{"compound": "Si monovacancy in the vicinity of the Si0.75Ge0.25(110)/SiO2 interface with Si0.75Ge0.25 biaxially strained to the Si lattice parameter", "system": "2.9 Å into the Si0.75Ge0.25 from interface 1", "method": "TASK", "remark": "one site in one model; includes a wider rearrangement of the stack; its rebonding leaves an atom further out short of a bond; the same calculation in HSE06 missed its lab check", "transition level above valence band of Si0.75Ge0.25 (0/-2) [eV]": 0.57}
{"compound": "Cu on Si's site near the interface of pseudomorphic Si0.75Ge0.25 on Si(001)", "system": "2.0 Å into the Si0.75Ge0.25 from interface 1, at a site bonded to 4 Si", "method": "r2SCAN", "remark": "one site in one model", "transition level above valence band of Si0.75Ge0.25 (0/-1) [eV]": 0.08, "transition level above valence band of Si0.75Ge0.25 (-1/-2) [eV]": 0.52}